DFT results

Compound  System  Method  Remark  C_Q(⁶⁷Zn) [MHz]  Asymmetry parameter of the nuclear quadrupole interaction
low-density a-InGaZnO₄ (ρ = 5.53 g/cm³)  Zn atom (neighbours O at 1.93, 1.95 and 1.98 Å; H at 1.70 Å; nearest metal Ga at 3.07 Å; 1.7 Å from the defect) at an O vacancy holding two H (charge 0; as two H on metals; the missing O was bonded to 2 In and 1 Zn; nearest metals In at 2.0 Å, Zn at 2.1 Å, In at 2.1 Å, Zn at 3.6 Å and Zn at 3.6 Å)  DFT-r2SCAN  such values missed their lab check; a learned potential made the glass  -6.4  0.89